Task: estimate the GGA-PBEsol result for Sc₂PBi(112̄0) (P6₃/mmc, #194) (film thickness 7.6 Å).
Answer: mean density of states in a window of roughly ±0.2 eV centred on EF 0.691 states/eV per atom

Q: What does HSEsol give for AuPt₂(110) (I4/mmm, #139) (film thickness 7.9 Å)?
A: The electron work function is 5.70 eV.

Task: estimate the HISS result for Zn₂WTi₅(100) (I4/mmm, #139) (film thickness 4.5 Å).
Answer: mean density of states in a window of roughly ±0.2 eV centred on EF 0.832 states/eV per atom

Task: estimate the HSE result for a neutral H interstitial in Pt4PdCu4 (I4/mmm) (27-atom cell, from the pure elements) (remark: doubtful: it includes the strain energy of another functional's geometry).
Answer: formation enthalpy 0.10 eV

Q: What does r²SCAN give for GaNi₂Ca₂C(100) (Immm, #71) (film thickness 8.0 Å)?
A: The calculated electronic band gap is 0.00 eV.

Task: estimate the HSE result for ordered Mg₀.₄Zn₀.₆S₀.₄Te₀.₆(112̄0) (R3m, #160) (film thickness 6.3 Å).
Answer: specific surface energy 0.32 J m⁻²

Q: What does HSE06+D3(BJ) give for Cl substituting for S in HfSn3S2Se6 (P2/m) (1 in 4) (remark: doubtful: it includes the strain energy of another functional's geometry)?
A: The substitution energy E_sub is -0.34 eV.

Task: estimate the GGA-PBEsol result for VBaF₆ (R3̄m, #166).
Answer: calculated electronic band gap 0.00 eV

Task: estimate the MS-B86bl result for AlPdMg₄(100) (I422, #97) (film thickness 13.4 Å).
Answer: electron work function 3.37 eV

Q: What does r²SCAN give for Au on the Pd site in NiPd₂Sc₃ (P4/mmm, #123) (1 in every 8 substituted)?
A: The mean density of states in a window of roughly ±0.4 eV centred on EF is 0.649 states/eV per atom.

Task: estimate the HISS+SOC result for ordered TiTa₀.₅Nb₀.₅Al₅Hg (P4mm, #99) (middle one of the dopant pairs) (remark: doubtful: it includes the strain energy of another functional's geometry).
Answer: energy change ΔE on forming the pair from isolated defects -0.605 eV

Q: What does GGA-PBEsol give for a (010) film of Sr2Zn3O5 (about 8 Å thick (on the ordered crystal's own axes), with Cd for the outermost Zn)?
A: The average nearest-neighbor distance is 2.080 Å, the thickness between the outermost atoms is 6.988 Å and the nearest-neighbour distance from a substitution site to the rest of the slab is 2.114 Å.

Task: estimate the r²SCAN result for RuW₄Ta₅ (P4/mmm, #123).
Answer: atomic volume 16.6 Å³/atom

Task: estimate the r²SCAN result for PbPt₅Si (P4/mmm, #123).
Answer: mean density of states in a window of roughly ±0.4 eV centred on EF 0.208 states/eV per atom

Task: estimate the HSE result for ordered Al₀.₂₅Ga₀.₇₅O (C2, #5).
Answer: formation energy per atom -1.86 eV atom⁻¹

Q: What does GGA-PBEsol give for Fe₄TiMg (F4̄3m, #216) (remark: doubtful)?
A: The mean density of states in a window of roughly ±0.4 eV centred on EF is 0.807 states/eV per atom, the DOS spin polarization near EF is 6.98 % and the maximum spin magnetic moment on a single atom is 1.554 μB.

Q: What does HSE give for HfSr₂Te₄(010) (Pbam, #55) (film thickness 19.7 Å)?
A: The calculated electronic band gap is 1.31 eV.

Q: What does rigid-ion Morse (force field) give for TiSrO₃(112̄0) (R3̄, #148) (film thickness 5.4 Å)?
A: The specific surface energy is 0.95 J m⁻².

Task: estimate the HISS result for Ta on the Ge site (site 2 of 2) in hexagonal FeGe (1 in every 18 substituted).
Answer: mean density of states in a window of roughly ±0.4 eV centred on EF 0.274 states/eV per atom, DOS spin polarization near EF -0.75 %, net spin magnetic moment per cell 45.17 μB and maximum spin magnetic moment on a single atom 2.768 μB

Q: What does optB88-vdW give for a neutral Nb-on-vanadium antisite (site 2 of 3) in VNbC (P3m1, #156) (cell size N_atoms = 36)?
A: The mean density of states in a window of roughly ±0.4 eV centred on EF is 0.631 states/eV per atom.

Task: estimate the HSE result for Ag on the Rh site in Ga₄RhIr₂ (I4/mmm, #139) (1 in every 4 substituted) (remark: doubtful: it includes the strain energy of another functional's geometry).
Answer: substitution energy E_sub 2.36 eV

Task: estimate the HSE result for the (11-20) surface of Hf4ZnAlN2 (P-6m2) (4.8 Å film).
Answer: mean density of states in a window of roughly ±0.2 eV centred on EF 0.539 states/eV per atom

Q: What does r2SCAN+rVV10 give for the (110) surface of SrYAgSSe2 (Cmcm) (3.9 Å film)?
A: The ionisation energy is 4.98 eV.

Task: estimate the optPBE-vdW result for ordered IrIn₀.₂Al₀.₈ (P4/mmm, #123).
Answer: mean density of states in a window of roughly ±0.2 eV centred on EF 0.248 states/eV per atom

Task: estimate the HISS+SOC result for B₄PAs₂Sb(010) (Cm, #8) (film thickness 6.8 Å).
Answer: ionisation energy 6.03 eV

Q: What does r2SCAN+D3(BJ) give for a neutral Ca-on-Bi antisite in BiIn₂Ca (P4/mmm, #123) (cell size N_atoms = 32)?
A: The mean density of states in a window of roughly ±0.4 eV centred on EF is 0.418 states/eV per atom.

Task: estimate the r²SCAN result for a neutral Ti-site vacancy (next to 4 Al and 8 Ti) in AlCuTi₄ (P4/mmm, #123) (24-atom supercell, referenced to the pure elements).
Answer: formation enthalpy 2.39 eV

Q: What does HISS give for a neutral Ga-on-Rh antisite (site 3 of 3) in GaRh₅Y₆ (C2/m, #12) (cell size N_atoms = 24)?
A: The mean density of states in a window of roughly ±0.4 eV centred on EF is 0.409 states/eV per atom.

Q: What does HSE12s give for ReCsCl₆(112̄0) (R3̄, #148) (film thickness 9.3 Å)?
A: The maximum spin magnetic moment on a single atom is 1.423 μB.

Task: estimate the GGA-PBEsol result for Cu₂GeO₃(010) (Cc, #9) (film thickness 15.9 Å).
Answer: ionisation energy 5.78 eV

Q: What does GW (G₀W₀@r2SCAN) give for a neutral Br vacancy (next to 3 Cs and 3 K) in CsK2Br3 (P-3m1) (24-atom cell)?
A: The calculated widest band gap in the vicinity of the Fermi level is 4.402 eV and the calculated occupied-unoccupied gap is 1.663 eV.

Task: estimate the r²SCAN result for the (100) surface of Au2Cu2SnBi (I4mm) (6.3 Å film).
Answer: electron work function 4.45 eV